- ZnGeO₃ ilmenite, temperature: 300, bands: hse06, carriers: electrons, doping: 19: r2SCAN's bands fitted to HSE06's (with spin-orbit coupling) HSE06 band gap of the underlying bands, including spin–orbit coupling 4.42 eV